First-principles data

Task: estimate the r2SCAN+rVV10 result for Si0.5Ge0.5(100)-2×1 with one H per dimer atom, post-replacement of 4.9 H/nm² with Cl (surface area of 1.23 nm² per cell) (remark: from a provisional projection; one random arrangement of the alloy).
Answer: mean ICOHP of the intact back bonds to Ge, Si before the modification (surface Ge bonded to 1 Cl of the added atoms) -5.13 eV and mean ICOHP of the intact back bonds to Ge, Si after the modification (surface Ge bonded to 1 Cl of the added atoms) -5.05 eV